formula; space group; system; functional; calculated smallest direct gap [eV]; measured
CdZn₂Se₃; Imm2; (010) slab, 18.7 Å film; PBE0@PBE; 2.693; -
ordered AlP₀.₅As₀.₅; R3m; (11-20) slab, 4.0 Å film; LDA; 2.155; -
scheelite ZrGeO₄; -; (001) slab, 7.9 Å film; WC; 3.779; -
SnS₂; I-42d; (110) slab, 7.6 Å film; HSEsol; 2.308; bulk SnS2 (CdI2 type, P-3m1): smallest direct gap 2.88 eV (single crystal, forbidden direct transitions, optical absorption)